Calculated properties

| Formula | Symmetry | Method | net magnetic moment μ [μ_B/atom] |
|---|---|---|---|
| fluorite-type vanadium dihydride | - | r2SCAN+rVV10 | 0.0 |
| HgZn | R-3m | r2SCAN+rVV10 | 0.0 |
| HgTi | P4/nmm | r2SCAN+rVV10 | 0.0 |
| Ca2Mg2CuP3 | P63/mmc | r2SCAN+rVV10 | 0.0 |